Computed values

1. a free-standing (100) film of 10 cation layers cut from tetragonal (P42/nmc) Hf0.5Zr0.5O2, indexed on a 3.6 × 3.6 × 5.2 Å cell, Hf and Zr in alternate planes, bare: r2SCAN on r2SCAN+rVV10 geometries (remark: not checked against measurements) energy of the parent bulk crystal relative to the bulk monoclinic (P21/c) phase 113.7 meV per cation
2. O<sub>2</sub> on an a-InGaZnO<sub>4</sub> surface with an OH density of 6.9 nm⁻², associative (non-dissociative) adsorption at 0.86 nm⁻²: r2SCAN+rVV10 (remark: one small patch, and a learned potential made the glass; the surface is metastable, as it has a lower form) closest H···O hydrogen-bonding contact, surface O-H as donor 2.25 Å, largest change in d(O–O) from the free to the adsorbed molecule 0.003 Å
3. zinc-blende ZnS(110), with one H2S for each top Zn, a third of them split into SH and H, etch step *Zn + *SH + HBr(g) → *Zn-Br + H2S(g) (HBr turning SH into H2S), 1.22 nm² cell: RPBE//r2SCAN+rVV10 (remark: not checked against measurements; the product is barely a minimum; the reference surface relaxed to a lower form) reaction energy before product desorption, relative to the separated reactants 0.41 eV
4. c-[CCH(O)CH<sub>2</sub>CH<sub>2</sub>CCHCH<sub>2</sub>CH]* → CCHCH<sub>2</sub>CHCCH<sub>2</sub>CH<sub>2</sub>CHO* on Ru(0001): harmonic transition-state theory on optB88-vdW//rev-vdW-DF2 (remark: the same calculation in rev-vdW-DF2 missed its lab check on barriers) base-10 logarithm of the forward reaction rate constant in s⁻¹ at 200 °C 8.6, base-10 logarithm of the forward reaction rate constant in s⁻¹ at 300 °C 9.5, base-10 logarithm of the forward reaction rate constant in s⁻¹ at 400 °C 10.1, log10(k<sub>rev</sub>/s⁻¹) at 300 °C 4.0
5. ZrSi2 (space group Cmcm), interstitial Si, in an open site, not as a dumbbell, lowest such form found: r²SCAN ΔV<sub>rel</sub>, 96-site supercell 14.8 Å3, Bader charge of the Si interstitial -0.28 e
6. indium zinc oxide (amorphous, 1 In per 5 Zn), Zn atom (bonded to 4 O; 3.45 Å from the defect) at interstitial H (charge -1; as H on metal; nearest metals Zn at 1.6 Å, Zn at 1.9 Å, Zn at 2.4 Å, Zn at 2.4 Å and Zn at 2.9 Å): r²SCAN (remark: not checked against measurements; a learned potential made the glass; usually not the lowest form at this charge; without the cell's charged background, about 0.2 eV higher per unit of positive charge; with the core hole its sign may differ) Zn 1s BE shift (initial state only) vs. mean Zn BE of the defect-free film 0.24 eV, initial-state chemical shift of the Zn 1s XPS binding energy from the same atom's defect-free value -0.09 eV
7. CdSe (space group P63mc), prismatic stacking fault on (11-20), with a shift of 1/2[1-101]: LDA on r2SCAN geometries (remark: not checked against measurements) fault energy per unit area 245 mJ/m²
8. isolated N⁰–Hg⁰ atom pair, pair potential normalized to the Coulomb repulsion of the bare nuclei, lowest electronic state obtained: scalar-relativistic r2SCAN (remark: not checked against measurements) screening function Φ(R = 1.8 Å) 0.000272, screening function Φ(R = 2 Å) 7.83e-05, screening function Φ(R = 2.2 Å) 7.92e-06, screening function Φ(R = 2.4 Å) -1.32e-05
9. monoclinic hafnium oxide (space group P2<sub>1</sub>/c), baddeleyite cell with a < b < c and monoclinic angle 100°, strained equibiaxially in tension in (100), out-of-plane dimension free to relax: r²SCAN minimum acoustic tensor eigenvalue ρv² under 4.8% biaxial strain 36.4 GPa
10. hexagonal lanthanum oxide (space group P-3m1), Zn<sub>La</sub> center, spin magnetic moments of 2 and 1 μB in charge states +1 and 0, respectively: HSE (remark: the same atoms are lower as another defect) configuration coordinate displacement ΔQ for the +1/0 transition 3.72 amu^½ Å, maximum displacement of any atom between the q = +1 and q = 0 geometries 0.21 Å
11. the fourth transition state in the aqueous cleavage of the Si-Ge bond of Si(GeH3)F2-GeH3 (a cluster model of SiGe) by HF2⁻, 3 further explicit waters, etchant at 1 mol/L, associative path; at this point: H transfer: ωB97M-V/SMD//B3LYP-D4 charge of the central Si in Knizia's intrinsic atomic orbital scheme 1.72 e, IAO partial charge of the leaving germanium atom -0.25 e
12. reaction [Al(H<sub>2</sub>O)<sub>6</sub>]³⁺ + C<sub>7</sub>H<sub>5</sub>O<sub>2</sub>⁻ ⇌ [Al(C<sub>7</sub>H<sub>5</sub>O<sub>2</sub>)(H<sub>2</sub>O)<sub>5</sub>]²⁺ + H<sub>2</sub>O in aqueous solution, ligand, in any protonation state: benzoate: ωB97M-V/C-PCM//B3LYP-D4 with no outer waters (remark: the same calculation in ωB97M-V/SMD missed its lab check) log10 of the stability constant at 25 °C 21.0
13. cubic tungsten (space group Im-3m), freestanding (110) thin film (t = 1.79 nm), 8 monolayers, 300 K, transport along [001]: PBEsol + non-self-consistent spin-orbit coupling on rescaled r2SCAN geometries (remark: not checked against measurements) ballistic-limit G/W (chemical potential shift Δμ = -0.2 eV) 23.2 G₀/nm, ballistic-limit G/W (chemical potential shift Δμ = -0.1 eV) 23.1 G₀/nm, ballistic-limit G/W (chemical potential shift Δμ = +0.1 eV) 24.8 G₀/nm, ballistic-limit G/W (chemical potential shift Δμ = +0.2 eV) 25.5 G₀/nm
14. MoSi<sub>2</sub>(112) surface reaction cyclo[CH(SiCl<sub>2</sub>)CHCHCHCH]* → cyclo[CH(SiCl)CHCHCHCH]* + Cl* (tetragonal crystal structure, silicon termination): harmonic transition-state theory on RPBE//rev-vdW-DF2 (remark: the surface itself rearranges) base-10 logarithm of the forward reaction rate constant in s⁻¹ at 200 °C 3.7, base-10 logarithm of the forward reaction rate constant in s⁻¹ at 300 °C 5.3, base-10 logarithm of the forward reaction rate constant in s⁻¹ at 400 °C 6.4, log10 of the reverse rate constant in s⁻¹ at 300 °C, per site at unit coverages 2.8
15. the gas-phase dissociative ionization e⁻ + TeOCl → TeO⁺ + Cl + 2 e⁻: CCSD(T)//ωB97X-D3(BJ) (remark: not checked against measurements) thermochemical reaction threshold ΔE(0 K) 11.66 eV
16. amorphous In-Ga-Zn oxide (In:Ga:Zn = 3:1:2), Zn atom (bonded to 5 O; 3.47 Å from the defect) at an O vacancy (charge +2; the missing O was bonded to 2 In and 1 Ga; nearest metals Ga at 2.4 Å, In at 2.6 Å, Ga at 3.2 Å, In at 3.3 Å and Zn at 3.4 Å): LAK on r2SCAN geometries (remark: such values missed their lab check; a learned potential made the glass; the sign means little, as η is near 1) ⁶⁷Zn quadrupole coupling C_Q (eQV_zz/h) 22.2 MHz
17. reaction SiOH* → OH* + Si* on Ru/Si-terminated CsCl-type RuSi(110): harmonic transition-state theory on rev-vdW-DF2 (remark: this method missed its lab check on barriers; no saddle was found on the path) base-10 logarithm of the forward reaction rate constant in s⁻¹ at 200 °C -0.3, base-10 logarithm of the forward reaction rate constant in s⁻¹ at 300 °C 2.1, base-10 logarithm of the forward reaction rate constant in s⁻¹ at 400 °C 3.8, log10 of the reverse rate constant in s⁻¹ at 300 °C, per site at unit coverages 11.2
18. cubic ruthenium aluminide (space group Pm-3m), step running along the [001] direction on the (110) facet, stepped (210) surface, terraces 6.3 Å across, non-reconstructed one-layer step, edge termination of second-lowest PBEsol formation energy with chemical potentials halfway between their limits, most undercoordinated atom Ru (8 neighbors), depleted in Al by 0.5 atoms per repeat length relative to bulk and terraces: RPBE on rescaled PBEsol geometries (remark: the same calculation in r2SCAN+rVV10 missed its lab check; the unreconstructed terrace may be unstable against steps) formation energy per step period at the center of the chemical potential range bounded by the pure elements 1149 meV, E<sub>step</sub> per unit length (μ midway between the pure-element limits) 380.3 meV/Å, E<sub>step</sub> per period (Ru-rich, μ_Ru = μ of pure Ru) 834 meV, E<sub>step</sub> per period (Al-rich, μ_Al = μ of pure Al) 1463 meV
19. gaseous Zr(tBu)(NMe2)3: PBE0-D3(BJ) d_Zr-C (central atom-ligand bond) 2.288 Å, d_Zr-N (central atom-ligand bond) 2.040 Å, intrinsic atomic orbital partial charge on the central zirconium 1.34 e, Bader charge of the central Zr atom 2.30 e
20. bare (0001)-oriented cobalt surface, C atom (in C7H10Pt; bonded to 3 C and Pt) of reacted Pt(MeCp)Me3 (split into C7H10Pt (on Co) and 2 × CH3 (on Co)), surface coverage 1.19 nm⁻²: RPBE ΔSCF on r2SCAN+rVV10 geometries (remark: its lab check passed, but had no case like this; other products may be lower) Fermi-referenced C 1s XPS binding energy calibrated to a single measured peak 284.26 eV
21. silylated SiO<sub>2</sub> (α-cristobalite, (101) face) with 2.4 –OSi(CH₃)₃ and 2.4 residual OH per nm², Cl atom (in Cl3Hf; bonded to Hf; one of 3 alike) of the adsorbed product of the step O-H* + HfCl4 → O-HfCl3* + HCl, surface coverage 0.61 nm⁻²: HSE06 ΔSCF on r2SCAN+rVV10 geometries (remark: not checked against measurements; one of several forms of this termination; the product may have lower forms) Cl 2p3/2 binding energy minus that of Cl bonded to Hf in gaseous HfCl<sub>4</sub> -1.63 eV
22. isolated As⁰–Ba⁰ atom pair, energetically lowest electronic state obtained: scalar-relativistic r2SCAN HOMO energy at 1.3 Å -1.81 eV, HOMO energy at 1.4 Å -2.65 eV, HOMO energy at 1.5 Å -2.63 eV, HOMO energy at 1.6 Å -2.60 eV, HOMO energy at 1.8 Å -2.49 eV, HOMO energy at 2 Å -3.08 eV
23. surface-bound atomic chlorine on rhodium (100), 1.7 Cl atoms per nm², energetically preferred site: RPBE on rescaled rev-vdW-DF2 geometries (remark: the same calculation in rev-vdW-DF2 missed its lab check on pure metals) adsorption energy (Cl taken from gaseous HCl minus ½ H2, negative if exothermic) -0.97 eV
24. P42/nmc-phase ZrO<sub>2</sub> with 12.5% La and 6.25% Ti cation substitution, compensated by vacancies on 3.12% of the O sites, cell and ions relaxed to zero stress, single Zr<sub>26</sub>La<sub>4</sub>Ti<sub>2</sub>O<sub>62</sub> SQS cell: r2SCAN+rVV10 (remark: the tetragonal cell is distorted, and is tetragonal only on average) mean net Bader charge of La 2.15 e, mean net Bader charge of Zr 2.69 e, mean net Bader charge of Ti 2.31 e, mean net Bader charge of O -1.34 e
25. Al(CH3CH(CH2)CH3)2(EtCp) adsorbed on Al/Ni-terminated NiAl(110): optB88-vdW//rev-vdW-DF2 (remark: the same calculation in rev-vdW-DF2 missed its lab check on binding energies; some starts fell apart, so it may be short-lived) harmonic free energy of adsorption at 10 Pa and 200 °C 0.06 eV, harmonic free energy of adsorption at 10 Pa and 300 °C 0.37 eV, harmonic free energy of adsorption at 10 Pa and 400 °C 0.68 eV
26. H interstitial near the interface of SiO<sub>2</sub> and Si<sub>0.75</sub>Ge<sub>0.25</sub>(110) strained to Si, 5.2 Å from interface 2 in a-SiO<sub>2</sub>, bonded to 1 O for q = +1 and to 1 Si for q = -1: r²SCAN (remark: one site in one model; its depth differs with its charge; the same calculation in HSE06 missed its lab check) defect effective U parameter centered on charge state 0 -1.23 eV
27. wurtzite gallium nitride (space group P6<sub>3</sub>mc), Ti<sub>Ga</sub> center, charge 0, spin 1/2, about Cs symmetry, nucleus: Ga with 4 N at 1.94 to 1.95 Å, 3.2 Å from the atom with the most spin, mean of 2 alike: r2SCAN on HSE06 geometries Voronoi spin population of the atom 0.006 electrons
28. gas-phase dissociation Si(OH)(OEt)2 → Si(OH)(OEt) + OEt: B2GP-PLYP-D3(BJ)//ωB97X-D3(BJ) (remark: not checked against measurements; a structure keeps a stray imaginary mode) bond dissociation energy at 0 K 2.85 eV
29. gaseous CH2C(NH2)NH2: PBE0-D3(BJ) static dipole moment 0.98 D, ε<sub>HOMO</sub> -5.74 eV, calculated frontier orbital energy gap 5.46 eV, vibrational zero-point energy 228.4 kJ/mol, S⦵ at 298 K 284 J/(mol K)
30. diamond cubic silicon, migration of the Br interstitial, path: the lowest for long-range travel, charge +1: r²SCAN (remark: a change of spin could lower the barrier; a rival form or path lies close; this method missed its lab check) migration volume (positive if pressure raises the barrier) 3.1 Å3, minimum ∂E<sub>m</sub>/∂ε<sub>biax</sub> over orientations, (001) plane, tensile strain positive -75 meV/%, strain derivative of the migration barrier for biaxial strain in the (001) plane (tensile positive), maximum over orientations 78 meV/%, lowest (signed) strain coefficient of the migration energy among orientations, under uniaxial tension along [110] -35 meV/%, max. dE_m/dε over orientations (uniaxial stress ∥ [110], tensile ε > 0) 77 meV/%
31. bcc Mo(110)/O (10.7 atoms/nm²)/bcc Mo(110) interface, layers listed bottom to top, close-packed directions aligned: r²SCAN (remark: an idealized interface) mean net Bader charge on interlayer O -1.19 e, nearest-neighbor O-Mo distance (shortest) 2.02 Å
32. Cu (space group Fm-3m), In migration by the vacancy mechanism, path: the lowest for long-range travel, on Cu's site, paired with a vacancy of Cu: RPBE (remark: the same calculation in PBEsol missed its lab check) migration volume (positive if pressure raises the barrier) 2.1 Å3, minimum ∂E<sub>m</sub>/∂ε<sub>biax</sub> over orientations, (111) plane, tensile strain positive -26 meV/%, strain derivative of the migration barrier for biaxial strain in the (111) plane (tensile positive), maximum over orientations -15 meV/%, lowest (signed) strain coefficient of the migration energy among orientations, under uniaxial tension along [100] -56 meV/%, max. dE_m/dε over orientations (uniaxial stress ∥ [100], tensile ε > 0) 31 meV/%